DFT results

A neutral N vacancy defect (site 3 of 4) in monoclinic AlBN2 [Cm] ((001) biaxial strain ε = -0.5% (indexed on the ordered crystal's axes), 32 atoms per cell) was studied in RPBE, where its net spin magnetic moment per cell equals 1 Bohr magnetons and its highest spin moment of any atom equals 0.233 Bohr magnetons.

A neutral Co vacancy defect in spinel Co2MgO4 (28-atom supercell) was studied in r2SCAN+rVV10, where its net spin magnetic moment per cell equals 3 Bohr magnetons and its highest spin moment of any atom equals 0.370 Bohr magnetons.